Computed values

Calculations on C on O's site next to Li on Ga's site in β-Ga2O3 (C2/m) (charge +1, spin 1/2, on the Ga site with 6 O at a mean 2.00 Å and the O site with 4 Ga at a mean 2.01 Å, about Cs symmetry, nucleus: Li with 3 O at 1.78 to 1.92 Å and 1 C at 2.11 Å, part of the defect, 2.11 Å from the atom with the most spin) with DD-PBE0 on HSE06 geometries (remark: this charge is never the stable one) yield a ⁷Li isotropic hyperfine coupling constant of 21.2 MHz, a lithium-7 axial hyperfine parameter (A∥ − a_iso)/2 of 4.23 MHz, a nuclear quadrupole coupling constant of lithium-7 of -0.27 MHz and a Voronoi spin population of the atom of 0.053 electrons.

Calculations on the Li interstitial paired with B replacing Si in alpha-quartz silica (charge +1, spin 1/2, about C1 symmetry, nucleus: Li with 4 O at 1.90 to 2.07 Å, part of the defect, 1.9 Å from the atom with the most spin) with r2SCAN on HSE06 geometries yield a ⁷Li isotropic hyperfine coupling constant of -3.77 MHz, a lithium-7 axial hyperfine parameter (A∥ − a_iso)/2 of 3.04 MHz, a nuclear quadrupole coupling constant of lithium-7 of 0.15 MHz and a Voronoi spin population of the atom of -0.001 electrons.

Calculations on P replacing N paired with Li replacing Ga in α-gallium nitride (charge -1, spin 1/2, about C3v symmetry, nucleus: Li with 3 N at 1.95 to 1.96 Å, 1 P at 2.37 Å and 3 Ga at 2.69 Å, part of the defect, 2.37 Å from the atom with the most spin) with PBEsol on HSE06 geometries yield a ⁷Li isotropic hyperfine coupling constant of 1.30 MHz, a lithium-7 axial hyperfine parameter (A∥ − a_iso)/2 of 1.66 MHz, a nuclear quadrupole coupling constant of lithium-7 of -0.35 MHz and a Voronoi spin population of the atom of 0.040 electrons.